Calculated properties

ωB97M-V//ωB97X-D3(BJ) run on the gas-phase dissociative electron attachment e⁻ + HfCl2Br → HfClBr + Cl⁻ (remark: not checked against measurements; spin-contaminated) finished: thermochemical onset at 0 K = 1.46 eV
CCSD(T)//ωB97X-D3(BJ) run on dissociation of an isolated CHFBr2 molecule into CHFBr and Br⁻ upon capture of a free electron (remark: not checked against measurements) finished: thermochemical onset at 0 K = -0.52 eV
ωB97M-V//ωB97X-D3(BJ) run on the gas-phase dissociative electron attachment e⁻ + AgCl → Ag + Cl⁻ (remark: not checked against measurements) finished: thermochemical onset at 0 K = -0.26 eV
PBE0-D3(BJ)//ωB97X-D3(BJ) run on the gas-phase dissociative ionization e⁻ + AsCl2(NHtBu) → AsCl2 + NHtBu⁺ (rearranged) + 2 e⁻ (remark: not checked against measurements) finished: thermochemical onset at 0 K = 7.68 eV
ωB97M-V//ωB97X-D3(BJ) run on gas-phase dissociative ionization e⁻ + SiMe2(NMe2)2 → SiMe(NMe2)2 + CH3⁺ + 2 e⁻ (remark: not checked against measurements) finished: thermochemical onset at 0 K = 13.75 eV
r²SCAN-D4//ωB97X-D3(BJ) run on dissociative electron ionisation of isolated Se(CF3) (products: Se⁺, CF3, 2 e⁻) (remark: not checked against measurements) finished: thermochemical onset at 0 K = 12.37 eV
PBE0-D3(BJ)//ωB97X-D3(BJ) run on gas-phase dissociative electron attachment e⁻ + SiMe3(OiPr) → SiMe3⁻ + OiPr (remark: not checked against measurements) finished: thermochemical onset at 0 K = 4.11 eV
ωB97M-V//ωB97X-D3(BJ) run on the gas-phase dissociative ionization e⁻ + SnH(NMe2) → Sn(NMe2)⁺ + H + 2 e⁻ (remark: not checked against measurements) finished: thermochemical onset at 0 K = 9.04 eV
ωB97M-V//ωB97X-D3(BJ) run on gas-phase DI channel e⁻ + CoCl2Br → 2e⁻ + CoClBr⁺ + Cl (remark: not checked against measurements) finished: thermochemical onset at 0 K = 12.24 eV
PBE0-D3(BJ)//ωB97X-D3(BJ) run on gas-phase dissociative electron attachment e⁻ + Sn(SiMe3)Cl3 → Sn(SiMe3)Cl2 + Cl⁻ (remark: not checked against measurements) finished: thermochemical onset at 0 K = 0.15 eV
ωB97M-V//ωB97X-D3(BJ) run on dissociative ionization of gaseous SbH2(SiH3) by electron impact to give SbH2 + SiH3⁺ + 2 e⁻ (remark: not checked against measurements) finished: thermochemical onset at 0 K = 10.44 eV
B2GP-PLYP-D3(BJ)//ωB97X-D3(BJ) run on the gas-phase dissociative ionization e⁻ + GaF(NH2) → Ga(NH2)⁺ + F + 2 e⁻ (remark: not checked against measurements) finished: thermochemical onset at 0 K = 12.03 eV
ωB97M-V//ωB97X-D3(BJ) run on dissociative ionization of gaseous CoCl2(C2H4) by electron impact to give CoCl2 + C2H4⁺ + 2 e⁻ (remark: not checked against measurements) finished: thermochemical onset at 0 K = 10.76 eV
PBE0-D3(BJ)//ωB97X-D3(BJ) run on gas-phase DI channel e⁻ + SiCl(NH2)3 → 2e⁻ + Si(NH2)3⁺ + Cl (remark: not checked against measurements) finished: thermochemical onset at 0 K = 10.42 eV
PBE0-D3(BJ)//ωB97X-D3(BJ) run on the gas-phase dissociative ionization e⁻ + CF3OCHF2 → CF3OCF2⁺ + H + 2 e⁻, parent molecule: difluoromethyl trifluoromethyl ether finished: thermochemical onset at 0 K = 12.40 eV
B2GP-PLYP-D3(BJ)//ωB97X-D3(BJ) run on process TaF5(PH3)(g) + e⁻ → TaF4(PH3)(g) + F⁺(g) + 2e⁻ (remark: not checked against measurements) finished: thermochemical onset at 0 K = 23.59 eV
PBE0-D3(BJ)//ωB97X-D3(BJ) run on gas-phase ion-pair formation e⁻ + Cu(acac)(CNMe) → Cu(CNMe)⁺ + acac⁻ + e⁻, CNMe: methyl isocyanide, acac: acetylacetonato (remark: not checked against measurements) finished: thermochemical onset at 0 K = 7.17 eV
CCSD(T)//ωB97X-D3(BJ) run on the gas-phase dissociative electron attachment e⁻ + IrO(OH)2 → IrO(OH) + OH⁻ (remark: not checked against measurements) finished: thermochemical onset at 0 K = 0.97 eV
PBE0-D3(BJ)//ωB97X-D3(BJ) run on the gas-phase ion-pair formation e⁻ + LuI → Lu⁺ + I⁻ + e⁻ (remark: not checked against measurements) finished: thermochemical onset at 0 K = 6.53 eV
PBE0-D3(BJ)//ωB97X-D3(BJ) run on gas-phase dissociative electron attachment e⁻ + PPhCl2 → PCl2⁻ + Ph (remark: not checked against measurements) finished: thermochemical onset at 0 K = 1.82 eV
B2GP-PLYP-D3(BJ)//ωB97X-D3(BJ) run on gas-phase DI channel e⁻ + GeF(NH2)3 → 2e⁻ + Ge(NH2)3⁺ + F (remark: not checked against measurements) finished: thermochemical onset at 0 K = 11.62 eV
B2GP-PLYP-D3(BJ)//ωB97X-D3(BJ) run on dissociative electron attachment to gas-phase TeI yielding I⁻ and Te (remark: not checked against measurements) finished: thermochemical onset at 0 K = -1.13 eV
CCSD(T)//ωB97X-D3(BJ) run on dissociation of an isolated RhCl3 molecule into RhCl2 and Cl⁻ upon capture of a free electron (remark: not checked against measurements; a ground state's spin is unsure) finished: thermochemical onset at 0 K = -1.46 eV
ωB97M-V//ωB97X-D3(BJ) run on reaction CClBr2I(g) + e⁻ → CClBr2⁺(g) + I⁻(g) + e⁻ (remark: not checked against measurements) finished: thermochemical onset at 0 K = 6.50 eV